{"compound": "non-crystalline In-Zn oxide of metal composition In:Zn = 1:1", "system": "In atom (bonded to 6 O at 2.09 to 2.51 Å), non-defective cell, melt-quench realization 5", "method": "LAK on r2SCAN geometries", "remark": "such values missed their lab check, which had only other elements; a learned potential made the glass", "indium-115 quadrupolar coupling C_Q [MHz]": 243}
{"compound": "unpassivated β-Ga₂O₃(010)", "system": "reaction H2 → H* + H* (dissociative adsorption), 1.37 nm² supercell", "method": "RPBE//r2SCAN+rVV10", "remark": "not checked against measurements; a product with both H on O may be much lower", "reaction energy from separated reactants to product [eV]": -0.69}